Simulation summary

M-phase (P21/c) Hf0.5Zr0.5O2 (-111) film with 6 layers of metal ions and vacuum on both sides, Hf/Zr alternating plane by plane, clean surfaces, 1 substitutional Mg at Hf sites with 1 O vacancy in a 44 Å² lateral cell, dopants in the second cation layer from the surface by r2SCAN+rVV10 (remark: this method missed its lab check; includes a move of the O vacancy to the surface) -> energy of segregation from the centre of the film (negative if favourable) -0.729 eV per Mg
Pca2_1 ZrO2 (100) slab in vacuum (6 cation layers), 1 Mg_Zr (2nd cation layer) + 1 V_O per 1×2 cell, cell area 51 Å², clean slab, polar axis ∥ [001] by r2SCAN on r2SCAN+rVV10 geometries (remark: the same calculation in r2SCAN+rVV10 missed its lab check; the doped film is only metastable with the dopants in the middle; includes a rearrangement of a face with the dopants in the middle) -> energy of segregation from the centre of the film (negative if favourable) -0.624 eV per Mg